bilayer of GaSe-type GaInS2 (S-In-Ga-S from the bottom) on GaSe-type GaInS2 (S-Ga-In-S from the bottom) in AbbA BccB stacking, site letters run upward through the stack, cations lowercase and anions uppercase; optB86b-vdW (remark: not checked against measurements); interlayer distance between facing atomic planes 3.008 Å; out-of-plane potential difference (top minus bottom, in vacuum) -3.3 mV; interlayer shear mode frequency in the rigid-layer approximation 14.8 1/cm; rigid-layer LBM frequency 28.0 1/cm; ΔV (electrostatic potential averaged over atomic sites, top layer − bottom layer) -3.1 mV
bilayer ZnCl2 of CdI2 type with parallel layers in AbC/AbC stacking, site letters run upward through the stack, cations lowercase and anions uppercase; r2SCAN+rVV10; interlayer distance between facing atomic planes 3.095 Å; rigid-layer LBM frequency 36.4 1/cm
AcBbA BcCaB configuration of double-layer In2S3 (α-In2Se3 structure type, inner cations tetrahedral, outer cations octahedral), layers pressed together at 1 GPa, registry given from bottom to top, anions as capital letters; r2SCAN+rVV10 (remark: not checked against measurements; a layer's own planes slip at some shifts, so it may keep its form only by symmetry); interlayer distance between facing atomic planes 2.867 Å; out-of-plane potential difference (top minus bottom, in vacuum) 23.7 mV; interlayer shear mode frequency in the rigid-layer approximation 18.2 1/cm; rigid-layer LBM frequency 31.9 1/cm; ΔV (electrostatic potential averaged over atomic sites, top layer − bottom layer) 23.0 mV; transferred electron density Δn (bottom layer → top layer) 0.00 ×10¹² cm⁻²